{"compound": "isolated system of one neutral iron atom and one neutral bromine atom", "system": "lowest electronic state found, unrestricted calculation", "method": "scalar-relativistic PBE0", "remark": "unlike r2SCAN's", "difference between the numbers of majority- and minority-spin electrons at 0.4 Å": 1}
{"compound": "isolated system of one neutral phosphorus atom and one neutral niobium atom", "system": "lowest electronic state found, unrestricted calculation", "method": "scalar-relativistic MP2", "remark": "unlike r2SCAN's", "difference between the numbers of majority- and minority-spin electrons at 0.25 Å": 0.00, "difference between the numbers of majority- and minority-spin electrons at 0.3 Å": 0.00, "difference between the numbers of majority- and minority-spin electrons at 0.35 Å": 0.00, "difference between the numbers of majority- and minority-spin electrons at 0.4 Å": 0.00, "difference between the numbers of majority- and minority-spin electrons at 1 Å": 0.00, "difference between the numbers of majority- and minority-spin electrons at 1.3 Å": 2}
{"compound": "isolated system of one neutral sulfur atom and one neutral rhenium atom", "system": "lowest electronic state found, unrestricted calculation", "method": "scalar-relativistic Hartree-Fock", "remark": "unlike r2SCAN's", "difference between the numbers of majority- and minority-spin electrons at 0.25 Å": 3, "difference between the numbers of majority- and minority-spin electrons at 0.4 Å": 3, "difference between the numbers of majority- and minority-spin electrons at 0.45 Å": 3, "difference between the numbers of majority- and minority-spin electrons at 0.5 Å": 3, "difference between the numbers of majority- and minority-spin electrons at 0.9 Å": 3, "difference between the numbers of majority- and minority-spin electrons at 1.5 Å": 3}
{"compound": "isolated system of one neutral rhodium atom and one neutral xenon atom", "system": "lowest electronic state found, unrestricted calculation", "method": "scalar-relativistic r2SCAN", "difference between the numbers of majority- and minority-spin electrons at 0.35 Å": 1, "difference between the numbers of majority- and minority-spin electrons at 0.4 Å": 1, "difference between the numbers of majority- and minority-spin electrons at 0.45 Å": 1, "difference between the numbers of majority- and minority-spin electrons at 0.5 Å": 1, "difference between the numbers of majority- and minority-spin electrons at 0.6 Å": 1, "difference between the numbers of majority- and minority-spin electrons at 0.7 Å": 1}
{"compound": "isolated system of one neutral nitrogen atom and one neutral rubidium atom", "system": "lowest electronic state found, unrestricted calculation", "method": "scalar-relativistic r2SCAN", "difference between the numbers of majority- and minority-spin electrons at 1.2 Å": 0.00, "difference between the numbers of majority- and minority-spin electrons at 1.3 Å": 0.00, "difference between the numbers of majority- and minority-spin electrons at 1.4 Å": 0.00, "difference between the numbers of majority- and minority-spin electrons at 1.5 Å": 0.00, "difference between the numbers of majority- and minority-spin electrons at 1.6 Å": 0.00, "difference between the numbers of majority- and minority-spin electrons at 1.8 Å": 2}
{"compound": "isolated system of one neutral cadmium atom and one neutral iridium atom", "system": "lowest electronic state found, unrestricted calculation", "method": "scalar-relativistic LDA", "remark": "unlike r2SCAN's", "difference between the numbers of majority- and minority-spin electrons at 0.45 Å": 3, "difference between the numbers of majority- and minority-spin electrons at 2.2 Å": 1}
{"compound": "isolated system of one neutral helium atom and one neutral lanthanum atom", "system": "lowest electronic state found, unrestricted calculation", "method": "scalar-relativistic PBE0", "remark": "unlike r2SCAN's", "difference between the numbers of majority- and minority-spin electrons at 0.1 Å": 3, "difference between the numbers of majority- and minority-spin electrons at 0.15 Å": 1, "difference between the numbers of majority- and minority-spin electrons at 0.5 Å": 1, "difference between the numbers of majority- and minority-spin electrons at 2.4 Å": 1, "difference between the numbers of majority- and minority-spin electrons at 2.6 Å": 1, "difference between the numbers of majority- and minority-spin electrons at 2.8 Å": 1}
{"compound": "isolated system of one neutral copper atom and one neutral tungsten atom", "system": "lowest electronic state found, unrestricted calculation", "method": "scalar-relativistic r2SCAN", "difference between the numbers of majority- and minority-spin electrons at 0.35 Å": 1, "difference between the numbers of majority- and minority-spin electrons at 0.4 Å": 1, "difference between the numbers of majority- and minority-spin electrons at 0.45 Å": 1, "difference between the numbers of majority- and minority-spin electrons at 0.5 Å": 3, "difference between the numbers of majority- and minority-spin electrons at 0.6 Å": 3, "difference between the numbers of majority- and minority-spin electrons at 0.7 Å": 3}
{"compound": "isolated system of one neutral argon atom and one neutral xenon atom", "system": "lowest electronic state found, unrestricted calculation", "method": "scalar-relativistic r2SCAN", "difference between the numbers of majority- and minority-spin electrons at 3.5 Å": 0.00, "difference between the numbers of majority- and minority-spin electrons at 3.75 Å": 0.00}
{"compound": "isolated system of one neutral hydrogen atom and one neutral germanium atom", "system": "lowest electronic state found, unrestricted calculation", "method": "scalar-relativistic LDA", "remark": "unlike r2SCAN's", "difference between the numbers of majority- and minority-spin electrons at 0.6 Å": 1}
{"compound": "isolated system of one neutral tellurium atom and one neutral thallium atom", "system": "lowest electronic state found, unrestricted calculation", "method": "scalar-relativistic r2SCAN", "remark": "spin-contaminated, so the true ground state's may differ", "difference between the numbers of majority- and minority-spin electrons at 0.9 Å": 1}
{"compound": "isolated system of one neutral scandium atom and one neutral technetium atom", "system": "lowest electronic state found, unrestricted calculation", "method": "scalar-relativistic Hartree-Fock", "remark": "unlike r2SCAN's", "difference between the numbers of majority- and minority-spin electrons at 0.8 Å": 2, "difference between the numbers of majority- and minority-spin electrons at 1.4 Å": 2, "difference between the numbers of majority- and minority-spin electrons at 1.5 Å": 2, "difference between the numbers of majority- and minority-spin electrons at 2 Å": 4}
{"compound": "isolated system of one neutral magnesium atom and one neutral nickel atom", "system": "lowest electronic state found, unrestricted calculation", "method": "scalar-relativistic Hartree-Fock", "remark": "unlike r2SCAN's", "difference between the numbers of majority- and minority-spin electrons at 1.6 Å": 2}
{"compound": "an isolated pair of neutral Ru and Tl atoms", "system": "lowest electronic state found, spin-unrestricted", "method": "scalar-relativistic LDA", "remark": "unlike r2SCAN's", "difference between the numbers of majority- and minority-spin electrons at 1.8 Å": 1, "difference between the numbers of majority- and minority-spin electrons at 2 Å": 1}
{"compound": "an isolated pair of neutral Ni and Xe atoms", "system": "lowest electronic state found, spin-unrestricted", "method": "scalar-relativistic Hartree-Fock", "remark": "unlike r2SCAN's", "difference between the numbers of majority- and minority-spin electrons at 0.4 Å": 2, "difference between the numbers of majority- and minority-spin electrons at 1.6 Å": 2, "difference between the numbers of majority- and minority-spin electrons at 1.8 Å": 2, "difference between the numbers of majority- and minority-spin electrons at 2 Å": 2}
{"compound": "isolated system of one neutral helium atom and one neutral zinc atom", "system": "lowest electronic state found, unrestricted calculation", "method": "scalar-relativistic LDA", "remark": "unlike r2SCAN's", "difference between the numbers of majority- and minority-spin electrons at 0.4 Å": 0.00, "difference between the numbers of majority- and minority-spin electrons at 0.45 Å": 0.00, "difference between the numbers of majority- and minority-spin electrons at 0.5 Å": 0.00}
{"compound": "isolated system of one neutral hydrogen atom and one neutral cobalt atom", "system": "lowest electronic state found, unrestricted calculation", "method": "scalar-relativistic r2SCAN", "difference between the numbers of majority- and minority-spin electrons at 0.25 Å": 2, "difference between the numbers of majority- and minority-spin electrons at 0.3 Å": 2, "difference between the numbers of majority- and minority-spin electrons at 0.35 Å": 2, "difference between the numbers of majority- and minority-spin electrons at 0.4 Å": 2, "difference between the numbers of majority- and minority-spin electrons at 0.45 Å": 2, "difference between the numbers of majority- and minority-spin electrons at 0.5 Å": 2}
{"compound": "isolated system of one neutral hydrogen atom and one neutral chromium atom", "system": "lowest electronic state found, unrestricted calculation", "method": "scalar-relativistic CCSD(T)", "remark": "unlike r2SCAN's", "difference between the numbers of majority- and minority-spin electrons at 0.5 Å": 3, "difference between the numbers of majority- and minority-spin electrons at 0.6 Å": 3}
{"compound": "an isolated pair of neutral Sc and Hf atoms", "system": "lowest electronic state found, spin-unrestricted", "method": "scalar-relativistic r2SCAN", "difference between the numbers of majority- and minority-spin electrons at 0.7 Å": 1, "difference between the numbers of majority- and minority-spin electrons at 0.8 Å": 3, "difference between the numbers of majority- and minority-spin electrons at 0.9 Å": 3, "difference between the numbers of majority- and minority-spin electrons at 1 Å": 1, "difference between the numbers of majority- and minority-spin electrons at 1.1 Å": 3, "difference between the numbers of majority- and minority-spin electrons at 1.2 Å": 3}
{"compound": "isolated system of one neutral argon atom and one neutral yttrium atom", "system": "lowest electronic state found, unrestricted calculation", "method": "scalar-relativistic r2SCAN", "difference between the numbers of majority- and minority-spin electrons at 2 Å": 1}
{"compound": "isolated system of one neutral nitrogen atom and one neutral magnesium atom", "system": "lowest electronic state found, unrestricted calculation", "method": "scalar-relativistic r2SCAN", "difference between the numbers of majority- and minority-spin electrons at 0.07 Å": 1, "difference between the numbers of majority- and minority-spin electrons at 0.1 Å": 1, "difference between the numbers of majority- and minority-spin electrons at 0.125 Å": 1, "difference between the numbers of majority- and minority-spin electrons at 0.15 Å": 1, "difference between the numbers of majority- and minority-spin electrons at 0.2 Å": 1, "difference between the numbers of majority- and minority-spin electrons at 0.25 Å": 1}
{"compound": "isolated system of one neutral niobium atom and one neutral antimony atom", "system": "lowest electronic state found, unrestricted calculation", "method": "scalar-relativistic ωB97M-V", "remark": "unlike r2SCAN's", "difference between the numbers of majority- and minority-spin electrons at 0.4 Å": 0.00, "difference between the numbers of majority- and minority-spin electrons at 0.45 Å": 0.00, "difference between the numbers of majority- and minority-spin electrons at 1.3 Å": 0.00}
{"compound": "isolated system of one neutral niobium atom and one neutral molybdenum atom", "system": "lowest electronic state found, unrestricted calculation", "method": "scalar-relativistic r2SCAN", "difference between the numbers of majority- and minority-spin electrons at 1.5 Å": 1, "difference between the numbers of majority- and minority-spin electrons at 1.6 Å": 1, "difference between the numbers of majority- and minority-spin electrons at 1.8 Å": 1}
{"compound": "an isolated pair of neutral Zn and Ge atoms", "system": "lowest electronic state found, spin-unrestricted", "method": "scalar-relativistic r2SCAN", "difference between the numbers of majority- and minority-spin electrons at 2 Å": 2, "difference between the numbers of majority- and minority-spin electrons at 2.2 Å": 2}